DFT results

We ran PBE+D3 on Sn2GeSi in #115 and found that its enthalpy of formation is 0.12 eV/atom.

When Mg2HfGeO6 in #146 is calculated with DFT (PBEsol) (remark: doubtful: it includes the strain energy of another functional's geometry), the enthalpy of formation is -2.67 eV/atom.

When Ag3CuI4 in #166 is calculated with PBE+D3(BJ) (remark: doubtful: it includes the strain energy of another functional's geometry), the enthalpy of formation is -0.30 eV/atom.

We ran r2SCAN meta-GGA on Pt2Re2S7Se in #156 (remark: doubtful: it includes the strain energy of another functional's geometry) and found that its enthalpy of formation is -0.03 eV/atom.

When LiNbO3-type InFeO3 in #161 is calculated with DFT (PBEsol) (remark: not the ground state; doubtful), the enthalpy of formation is -1.38 eV/atom.

When strontium hafnium selenide (SrHfSe3) in #99 is calculated with SevenNet-l3i5+D3(BJ) (machine-learned potential), the enthalpy of formation is -1.47 eV/atom.

We ran SevenNet-0 (machine-learned potential) on Ba3SrZr2Pb2O12 in I4mm and found that its enthalpy of formation is -2.48 eV/atom.

We ran SevenNet-l3i5 (machine-learned potential) on InPbTe in R-3m (remark: doubtful: it includes the strain energy of another functional's geometry) and found that its enthalpy of formation is -0.11 eV/atom.

We ran MACE-MPA-0 (machine-learned potential) on inverse Heusler Mn2CoSb and found that its enthalpy of formation is 0.01 eV/atom.

When Fe13Mn3 in #123 is calculated with DFT (PBEsol), the enthalpy of formation is 0.04 eV/atom.

When Sc6AlN7 in #166 is calculated with DFT (PBEsol), the enthalpy of formation is -1.97 eV/atom.

When InSbS3 in C2/m is calculated with r2SCAN+D3(BJ), the enthalpy of formation is -0.54 eV/atom.

We ran PBEsol+D3(BJ) on Ag2Ga2SSe3 in #156 (remark: doubtful: it includes the strain energy of another functional's geometry) and found that its enthalpy of formation is -0.02 eV/atom.

When InAlPAs in P3m1 is calculated with DFT (PBE), the enthalpy of formation is -0.35 eV/atom.

We ran DFT-LDA on Ru2Ir in #15 and found that its enthalpy of formation is -0.05 eV/atom.

We ran DFT (PBEsol) on TiCoPtAl in #47 and found that its enthalpy of formation is -0.69 eV/atom.

We ran rVV10 on NbMoS4 in #8 and found that its enthalpy of formation is -1.06 eV/atom.

When RuNi2Ge in Fm-3m is calculated with SevenNet-l3i5 (machine-learned potential), the enthalpy of formation is 0.05 eV/atom.

When HfSi5N8 in #82 is calculated with PBE+rVV10L, the enthalpy of formation is -1.06 eV/atom.

We ran DFT (PBE) on ScAlN2 in P4/mmm and found that its enthalpy of formation is -1.64 eV/atom.

When RuO2 in P42/mnm is calculated with DFT (PBE) (remark: doubtful: it includes the strain energy of another functional's geometry), the enthalpy of formation is -1.02 eV/atom. Experiment gives it a formation enthalpy of -305 kJ/mol (tetragonal, 298 K).

When Zr2TiN2O in #139 is calculated with vdW-DF2 (remark: doubtful: it includes the strain energy of another functional's geometry), the enthalpy of formation is -2.03 eV/atom.

When NaSnP in P63mc is calculated with BLYP, the enthalpy of formation is -0.36 eV/atom.

When CdMnSSe in R3m is calculated with r2SCAN meta-GGA (remark: not the ground state; doubtful: it includes the strain energy of another functional's geometry), the enthalpy of formation is -0.80 eV/atom.

When Na2TaNbSe6 in #146 is calculated with WC (remark: doubtful: it includes the strain energy of another functional's geometry), the enthalpy of formation is -0.71 eV/atom.

When Na2TiWO6 in #123 is calculated with r2SCAN+rVV10 (remark: doubtful: it includes the strain energy of another functional's geometry), the enthalpy of formation is -2.63 eV/atom.

When TaNbP2 in #44 (Imm2 order with 33% unlike pairs) is calculated with PET-OMAD-S (machine-learned potential), the enthalpy of formation is -1.07 eV/atom.

When CdCaO2 in #115 is calculated with DFT (PBE) (remark: doubtful: it includes the strain energy of another functional's geometry), the enthalpy of formation is -1.90 eV/atom.

When In4Al2As3Sb3 in C2 is calculated with MACE-MPA-0 (machine-learned potential), the enthalpy of formation is -0.21 eV/atom.

When MgRuSb2 in #160 is calculated with PW91 (remark: doubtful: it includes the strain energy of another functional's geometry), the enthalpy of formation is 0.24 eV/atom.

We ran DFT (PBE) on LaTiNSe2 in #24 and found that its enthalpy of formation is -1.41 eV/atom.

When Pt3Li3Sn2 in #25 is calculated with DFT (PBE), the enthalpy of formation is -0.51 eV/atom.